Q: What does DFT-r2SCAN give for Ta$_{36}$HgSi$_{17}$C$_{18}$ (P-6m2)?
A: The mass per unit volume is 12.37 g cm⁻³, the cohesive energy of the solid is 7.54 eV/atom and the N(E$_F$) is 0.282 per eV per atom.

Q: What does DFT-r2SCAN give for Rb$_3$Pd$_9$Ge$_4$Si$_2$ (Cmcm)?
A: The E$_f$ is -0.46 eV/atom.

Task: estimate the DFT-r2SCAN result for Fe$_{15}$Pd$_{44}$P (P4/m).
Answer: mass per unit volume 10.69 g cm⁻³, energy above the convex hull of competing phases 26 meV/atom, cohesive energy of the solid 4.39 eV/atom and N(E$_F$) 0.48 per eV per atom

Q: What does r2SCAN+U give for BaCu$_2$O$_4$ (Fmmm)?
A: The mean atomic volume is 15.7 A^3/atom.

Task: estimate the DFT-r2SCAN result for GaSi$_{23}$ (111) (Pm-3n) (remark: on the Si side of (111), nearest to Si).
Answer: r2SCAN H$_2$(g) dissociative chemisorption barrier 0.07 eV and E$_{TS}$ for H$_2$ dissociation in r2SCAN 0.07 eV

Q: What does DFT-r2SCAN give for TaGa (150) (Cmcm)?
A: The surface energy is 2.14 J/m².

Task: estimate the DFT-r2SCAN result for the neutral N vacancy (V$_{\mathrm{N}}$) in Eu$_4$Hf$_{13}$N$_{21}$ (C2/m).
Answer: net magnetic moment of the vacancy supercell relative to the pristine supercell -2.09 μB

Task: estimate the DFT-r2SCAN result for CuZnTe$_2$ (R3m) (slab: large) (remark: −0.30 eV on another face).
Answer: adsorption energy E$_{ads}$ of H at the r2SCAN level 0.19 eV

Q: What does DFT-r2SCAN give for Er$_4$WN$_4$ (P4/nmm)?
A: The mean atomic volume is 14.2 A^3/atom.

Task: estimate the DFT-HSE06 result for CsLiHfTe$_3$ (Cmcm).
Answer: computed bandgap energy 0.93 eV

Task: estimate the DFT-r2SCAN result for Na$_2$Lu$_4$Si$_8$PN$_{17}$ (Cm).
Answer: E$_f$ -1.40 eV/atom

Q: What does r2SCAN with spin-orbit coupling give for RuGe$_8$Te$_2$ (P-3m1)?
A: The signed inversion gap at the r2SCAN level (positive if normal, negative if inverted) is -0.09 eV.

Task: estimate the DFT-r2SCAN result for Y3IrSn2 (Pnma).
Answer: maximum on-site magnetic moment 0.03 μB, magnetic polarization J 0.02 T and magnitude of the spin polarisation of the Fermi-level density of states 18 %

Q: What does DFT-r2SCAN give for Cs$_5$BaPd$_9$Se$_{12}$ (Fmm2)?
A: The mass per unit volume is 5.80 g cm⁻³, the energy above the convex hull of competing phases is 43 meV/atom, the cohesive energy of the solid is 3.58 eV/atom and the N(E$_F$) is 0.35 per eV per atom.

Q: What does DFT-r2SCAN give for Sr$_6$Cr$_2$Ge$_3$MoO$_{18}$ (P-3m1)?
A: The maximum on-site magnetic moment is 2.24 μB, the magnetic polarization J is 0.00 T and the magnetic energy difference ΔE = E$_{other}$ − E$_{FM}$ (lowest-energy other order) is -39 meV per magnetic atom.

Q: What does DFT-r2SCAN give for CuGaGe$_2$N$_4$ (I-4)?
A: The mass per unit volume is 6.21 g cm⁻³ and the energy above the convex hull of competing phases is 69 meV/atom.

Q: What does DD-r2SCANH with spin-orbit coupling give for Tl2Ge5S6 (P21/c)?
A: The E$_g$^dir − E$_g$ (DD-r2SCANH) is 0.15 eV.

Task: estimate the DFT-r2SCAN result for Li5Ti2TaSi3O15 (Cmme).
Answer: mean atomic volume 10.5 A^3/atom

Q: What does r2SCAN+rVV10 give for CdC2O4 (P21/c)?
A: The bulk elastic modulus is 61 GPa.

Task: estimate the r2SCAN+rVV10 result for RuVO2F6 (Amm2).
Answer: mass per unit volume 4.23 g cm⁻³, energy above the convex hull of competing phases 32 meV/atom and cohesive energy of the solid 4.52 eV/atom

Q: What does DFT-HSE06 give for Ta$_2$Pt$_3$Se$_4$S$_4$ (Pbam)?
A: The computed smallest direct band-gap energy E$_g$,dir is 1.21 eV.

Q: What does DFT-r2SCAN give for Lu$_4$Pd$_3$ (107) (I4/mmm)?
A: The vacuum work function is 3.38 eV.

Task: estimate the DFT-PBEsol result for CsHf$_4$O$_7$N (C2/c).
Answer: mass per unit volume 7.13 g cm⁻³ and energy above the convex hull of competing phases 39 meV/atom

Task: estimate the DFT-r2SCAN result for ordered Zr$_{0.0625}$Ti$_{0.9375}$O$_2$ (I-4m2).
Answer: modulus of rigidity 59 GPa and Young's modulus 160 GPa